Calculated properties

crystal & space group & functional & remark & energy of formation [eV/atom] \\
\hline
stannite BeCu2SnSe4 & I-42m & DFT-r2SCAN & - & -0.5 \\
PbCd2SSe2 & P3m1, trigonal & DFT-PBEsol & - & -0.5 \\
PdNSe2F6 & Cmmm, orthorhombic & r²SCAN+D3(BJ) & - & -0.9 \\
CsK3Cl8F4 & I4/mmm, tetragonal & PET-MAD-S 1.6 (machine-learned potential) & - & -1.5 \\
K2Au2SeS5 & C2, monoclinic & DFT-PBEsol & - & -0.4 \\
CsRbPdSi2 & P3m1, trigonal & DFT-PBEsol & - & 0.0 \\
NbMo3S4Se4 & P-6m2 & HSE06+D3(BJ) & doubtful: it includes the strain energy of another functional's geometry & -0.9 \\
MoNiAg2Al6 & Amm2, orthorhombic & PET-OMat-S (machine-learned potential) & - & -0.1 \\
Mo2NbGe2 & P4/mbm, tetragonal & DFT-HSE06 & doubtful: it includes the strain energy of another functional's geometry & -0.1 \\
Mn3Sb & Cmcm, orthorhombic & DFT-r2SCAN & - & -0.1 \\
Sc4Ag2CuAl & R-3m, rhombohedral & DFT-PBEsol & - & -0.3 \\
Mg4Pt2GaPb & P-6m2, hexagonal & DFT (LDA) & - & -0.5 \\
ordered YSn0.75Si1.25 & C2, monoclinic & r²SCAN+SOC & doubtful: it includes the strain energy of another functional's geometry & -0.4 \\
RuCo2Ni2Si10 & R3m & AM05 & doubtful: it includes the strain energy of another functional's geometry & -0.5 \\
PtTi7 & Fm-3m, cubic & PET-OMAD-S (machine-learned potential) & - & -0.2 \\
CoPd5Si3 & I-4m2, tetragonal & DFT-r2SCAN & - & -0.5 \\